Formula, Symmetry, Case, Method, Remark, Result
PtPb₄, P4/nbm, at 1.5 GPa, PBEsol, "doubtful: the k-mesh, or the interpolation on it, may be too coarse", DOS near EF (about ±0.2 eV) 0.489 states/eV per atom
ordered Cd₀.₅Hg₀.₅S₀.₅Te₀.₅, Pmm2, "+2% biaxial strain in the (001) plane, other dimensions held", Stillinger-Weber (force field), -, energy difference ΔE with respect to the unstrained lattice 7.702 meV/atom; mean in-plane normal stress in the tension-positive convention 2.047 GPa